Computed values

1. tetragonal molybdenum chromium aluminum silicide (MoCrAl3Si) in P4mm: DFT-r2SCAN formation energy per atom -0.20 eV atom⁻¹
2. orthorhombic lead zirconium titanium oxide (Pb5ZrTi4O15) in Cmm2: DFT-r2SCAN bulk modulus K 84 GPa
3. orthorhombic Al2KO2N in Amm2: DFT-HSE06 theoretical E_g^dir 5.24 eV
4. rhombohedral Bi3K4SbO12 in R3: DFT-HSE06 formation energy per atom -1.23 eV atom⁻¹
5. Sc4Si3 in I-43d, (100) surface: DFT-r2SCAN surface energy per unit area 1.46 J m⁻²
6. LiCu3AlSbO6 in C2: DFT-r2SCAN density ρ 5.55 g/cm³, formation energy ΔE_cp relative to the most competing phases 4 meV per atom, crystal binding energy relative to isolated atoms 4.68 eV atom⁻¹
7. monoclinic indium niobium molybdenum oxide (In4Nb7Mo5O24) in P21/m, (0 1 0) face: DFT-r2SCAN surface energy per unit area 0.10 J m⁻²
8. tetragonal InTlGe4Se6S4 in I-4: r2SCAN+rVV10 density ρ 3.75 g/cm³, crystal binding energy relative to isolated atoms 3.46 eV atom⁻¹
9. monoclinic Sr2BaSi3N6 in P21/c: r2SCAN+rVV10 magnetic moment per atom 0.00 μB/atom
10. Zn4In in Cmcm, (110) surface: DFT-r2SCAN work function 4.07 eV
11. orthorhombic C in Immm: r2SCAN+rVV10 exfoliation energy 15.1 meV/Å^2, ionisation energy of a free-standing layer 5.46 eV, areal magnetization of an isolated monolayer 0 μB per nm², theoretical smallest direct bandgap minus fundamental bandgap of an isolated layer 0.17 eV, theoretical band gap increase from bulk to freestanding monolayer 0.18 eV
12. orthorhombic scandium thorium oxide (ScThO3) in Pnma: r2SCAN+rVV10 largest site-resolved magnetic moment 0.28 μ_B, μ_0M_s 0.17 T, magnitude of the spin polarization at the Fermi level 17 %, magnetic energy difference ΔE = E_other − E_FM (lowest-energy other order) 8 meV per magnetic atom